{"formula": "Ti3CdC", "sg": "Pm-3m, no. 221", "xc": "PET-OMAD-S (machine-learned potential)", "Voigt–Reuss–Hill shear modulus [GPa]": 93.63, "Young's modulus (Voigt–Reuss–Hill average) [GPa]": 231.7, "elastic stiffness coefficient c11 [GPa]": 301.7, "elastic stiffness coefficient c12 [GPa]": 69.77, "elastic stiffness coefficient c44 [GPa]": 81.12, "Poisson's ratio (Voigt–Reuss–Hill average)": 0.237}